First-principles data

| Formula | Case | Theory | Remark | Quadrupole interaction constant C_Q of the ⁷¹Ga nucleus [MHz] | η (EFG) |
|---|---|---|---|---|---|
| a-InGaZnO4 model prepared by cooling at 3 K/ps | Ga atom (bonded to 5 O; 2.96 Å from the defect) at an O vacancy (charge +2; the missing O was bonded to 3 In; nearest metals In at 1.9 Å, In at 2.3 Å, In at 2.3 Å, Ga at 3.0 Å and Ga at 3.5 Å) | r²SCAN | such values missed their lab check; a learned potential made the glass | 10.5 | 0.63 |